Computed values

We ran GGA-PBEsol on intermetallic Nb₆Cr₂Sn (space group #44) (+3% (001) biaxial strain) and found that its reflectance at 589 nm is 61.36 %, its real refractive index (589 nm) is 3.444, its imaginary refractive index (589 nm) is 3.988, its real refractive index (193 nm) is 1.017 and its imaginary refractive index (193 nm) is 2.559.
We ran r2SCAN meta-GGA on B2 NiTi (space group Pm-3m) (at 4 GPa) and found that its reflectance at 589 nm is 30.11 %, its imaginary refractive index (589 nm) is 1.180, its real refractive index (193 nm) is 0.723 and its imaginary refractive index (193 nm) is 2.135.
We ran r2SCAN meta-GGA on intermetallic RhIn (space group #12) and found that its reflectance at 589 nm is 52.09 %, its real refractive index (589 nm) is 2.360, its imaginary refractive index (589 nm) is 2.901, its real refractive index (193 nm) is 1.691 and its imaginary refractive index (193 nm) is 2.067.
When BaYCuNiO₅ (space group #99) is calculated with r2SCAN meta-GGA, the reflectance at 589 nm is 43.17 %, the real refractive index (589 nm) is 1.387, the real refractive index (193 nm) is 1.960 and the imaginary refractive index (193 nm) is 0.463.
We ran GGA-PBEsol on Mo3AgO8 (space group C2/m) and found that its reflectance at 589 nm is 20.68 %, its real refractive index (589 nm) is 1.460, its imaginary refractive index (589 nm) is 1.145, its real refractive index (193 nm) is 1.190 and its imaginary refractive index (193 nm) is 0.809.
We ran r2SCAN meta-GGA on WGe2 (space group Pnma) and found that its reflectance at 589 nm is 45.66 %, its real refractive index (589 nm) is 4.869, its real refractive index (193 nm) is 2.256 and its imaginary refractive index (193 nm) is 3.699.
When intermetallic YHf₄Fe₅ (space group #123) is calculated with r2SCAN meta-GGA, the reflectance at 589 nm is 49.89 %, the real refractive index (589 nm) is 3.669, the imaginary refractive index (589 nm) is 2.736, the real refractive index (193 nm) is 1.601 and the imaginary refractive index (193 nm) is 2.802.
We ran LAK on the strontium platinum silicide Sr₂Pt₄Si₃ (space group #119) (remark: doubtful: the k-mesh, or the interpolation on it, may be too coarse) and found that its reflectance at 589 nm is 47.54 %, its real refractive index (589 nm) is 2.287 and its imaginary refractive index (589 nm) is 2.576.
When Ti₄AlC₂N₃ (space group #160) is calculated with GGA-PBEsol, the reflectance at 589 nm is 28.19 %, the real refractive index (589 nm) is 2.760, the imaginary refractive index (589 nm) is 1.111, the real refractive index (193 nm) is 2.032 and the imaginary refractive index (193 nm) is 1.999.
When BaAg2As2 (space group I4/mmm) (+1.6% uniaxial strain along [001]) is calculated with r2SCAN meta-GGA, the reflectance at 589 nm is 37.77 %, the real refractive index (589 nm) is 2.876, the imaginary refractive index (589 nm) is 1.861, the real refractive index (193 nm) is 1.390 and the imaginary refractive index (193 nm) is 1.773.
We ran GAM on VPt (space group Pm-3m) and found that its reflectance at 589 nm is 56.64 %, its imaginary refractive index (589 nm) is 2.832, its real refractive index (193 nm) is 1.378 and its imaginary refractive index (193 nm) is 1.910.
When SnMo₃S₂Se₆ (space group #156) is calculated with r2SCAN+rVV10, the reflectance at 589 nm is 40.39 %, the real refractive index (589 nm) is 4.256, the imaginary refractive index (589 nm) is 0.965, the real refractive index (193 nm) is 1.588 and the imaginary refractive index (193 nm) is 2.290.
We ran GGA-PBEsol on the titanium aluminum tantalum oxide TiAlTa₂O₈ (space group #3) and found that its reflectance at 589 nm is 12.90 %, its real refractive index (589 nm) is 2.090, its imaginary refractive index (589 nm) is 0.223, its real refractive index (193 nm) is 1.823 and its imaginary refractive index (193 nm) is 1.319.
We ran r2SCAN meta-GGA on TaTi₃C₂Ge₂ (space group #25) and found that its reflectance at 589 nm is 47.04 %, its real refractive index (589 nm) is 3.610, its imaginary refractive index (589 nm) is 2.452, its real refractive index (193 nm) is 1.612 and its imaginary refractive index (193 nm) is 2.418.
When TaP (space group Cmcm) is calculated with GGA-PBEsol, the reflectance at 589 nm is 53.77 %, the real refractive index (589 nm) is 3.531, the real refractive index (193 nm) is 2.354 and the imaginary refractive index (193 nm) is 2.596.
When Pb₃Cd₃S₂Te₄ (space group #99) is calculated with vdW-DF2, the reflectance at 589 nm is 57.52 %, the real refractive index (589 nm) is 4.516, the imaginary refractive index (589 nm) is 3.477, the real refractive index (193 nm) is 1.224 and the imaginary refractive index (193 nm) is 1.492.
When the zirconium platinum silicide Zr₃Pt₂Si₄ (space group #12) ((010) in-plane biaxial strain of +1.5%, no out-of-plane cell relaxation) is calculated with r2SCAN meta-GGA, the reflectance at 589 nm is 53.52 %, the real refractive index (589 nm) is 3.372, the imaginary refractive index (589 nm) is 3.147, the real refractive index (193 nm) is 1.958 and the imaginary refractive index (193 nm) is 2.309.
When intermetallic Mg₄Pt₂GaSn (space group #187) is calculated with GGA-PBEsol, the reflectance at 589 nm is 53.27 %, the real refractive index (589 nm) is 3.052, the imaginary refractive index (589 nm) is 3.116, the real refractive index (193 nm) is 1.162 and the imaginary refractive index (193 nm) is 1.884.
We ran r2SCAN meta-GGA on In₆N₂P₃Sb (space group #6) and found that its reflectance at 589 nm is 30.43 %, its real refractive index (589 nm) is 3.223, its imaginary refractive index (589 nm) is 0.834, its real refractive index (193 nm) is 1.602 and its imaginary refractive index (193 nm) is 2.360.
When the titanium selenide TiSe (space group #62) (-2.4% (001) biaxial strain) is calculated with LAK, the reflectance at 589 nm is 47.10 %, the real refractive index (589 nm) is 2.868, the imaginary refractive index (589 nm) is 2.593, the real refractive index (193 nm) is 2.277 and the imaginary refractive index (193 nm) is 2.031.
We ran r2SCAN meta-GGA on intermetallic Pt₄Ag₃Sn (space group #139) (-1.2% (110) biaxial strain) and found that its reflectance at 589 nm is 57.93 %, its real refractive index (589 nm) is 2.500, its imaginary refractive index (589 nm) is 3.394, its real refractive index (193 nm) is 1.521 and its imaginary refractive index (193 nm) is 1.661.
When LaCuO3 (space group R-3c) (-3% uniaxial strain along [0001]) is calculated with GGA-PBEsol, the reflectance at 589 nm is 42.10 %, the real refractive index (589 nm) is 1.484, the imaginary refractive index (589 nm) is 2.020, the real refractive index (193 nm) is 2.049 and the imaginary refractive index (193 nm) is 0.791.
We ran GGA-PBEsol on the calcium ruthenium oxide Ca₂RuO₄ (space group #139) and found that its reflectance at 589 nm is 8.772 %, its real refractive index (589 nm) is 1.782, its imaginary refractive index (589 nm) is 0.272, its real refractive index (193 nm) is 2.767 and its imaginary refractive index (193 nm) is 1.741.
We ran GGA-PBEsol on intermetallic Ru₂AgCu₅ (space group #156) (uniaxial strain ∥ [0001]: +3%, transverse dimensions constant) and found that its reflectance at 589 nm is 68.06 %, its real refractive index (589 nm) is 2.429, its imaginary refractive index (589 nm) is 4.320, its real refractive index (193 nm) is 0.990 and its imaginary refractive index (193 nm) is 1.767.
We ran TM on NbSn2S3Se3 (space group R3) and found that its reflectance at 589 nm is 30.08 %, its real refractive index (589 nm) is 2.922, its imaginary refractive index (589 nm) is 1.155, its real refractive index (193 nm) is 1.920 and its imaginary refractive index (193 nm) is 2.227.
We ran LAK on Ba₄PbSeI₂ (space group #10) and found that its reflectance at 589 nm is 22.59 %, its real refractive index (589 nm) is 2.321, its imaginary refractive index (589 nm) is 0.982, its real refractive index (193 nm) is 1.613 and its imaginary refractive index (193 nm) is 1.283.
When intermetallic TaAg (space group #221) is calculated with OFR2, the reflectance at 589 nm is 53.91 %, the real refractive index (589 nm) is 2.435, the imaginary refractive index (589 nm) is 3.055, the real refractive index (193 nm) is 2.160 and the imaginary refractive index (193 nm) is 2.475.
When Zr4HgC2Bi (space group P-6m2) is calculated with SOGGA, the reflectance at 589 nm is 51.35 %, the real refractive index (589 nm) is 2.564, the imaginary refractive index (589 nm) is 2.894, the real refractive index (193 nm) is 1.667 and the imaginary refractive index (193 nm) is 2.325.
When TaRh (space group Pm-3m) (on the lattice of ScRh) is calculated with WC, the reflectance at 589 nm is 32.35 %, the real refractive index (589 nm) is 2.478, the imaginary refractive index (589 nm) is 1.599, the real refractive index (193 nm) is 1.038 and the imaginary refractive index (193 nm) is 2.723.
When the lithium cobalt nitride LiCoN (space group #31) (+4.5% (010) biaxial strain) is calculated with r2SCAN meta-GGA, the reflectance at 589 nm is 58.18 %, the real refractive index (589 nm) is 3.009, the imaginary refractive index (589 nm) is 3.565, the real refractive index (193 nm) is 1.623 and the imaginary refractive index (193 nm) is 1.629.
We ran G0W0+BSE on Ba2BiTaO6 (space group R-3) (at 4 GPa) and found that its reflectance at 589 nm is 17.80 % and its real refractive index (589 nm) is 2.459.
When the silver copper gallium sulfide AgCu₂GaS₄ (space group #31) (-2% [001] uniaxial strain) is calculated with GGA-PBEsol, the reflectance at 589 nm is 4.804 %, the real refractive index (589 nm) is 1.446, the imaginary refractive index (589 nm) is 0.305, the real refractive index (193 nm) is 2.249 and the imaginary refractive index (193 nm) is 1.552.